{"compound": "KTl2TaO4", "space_group": "Cm", "method": "HSE06", "remark": "without LO-TO splitting", "ω_max(Γ) [1/cm]": 856}
{"compound": "InGaNSb", "space_group": "Pm", "method": "TM", "remark": "doubtful: it includes the strain energy of another functional's geometry", "formation energy [eV/atom]": 0.1}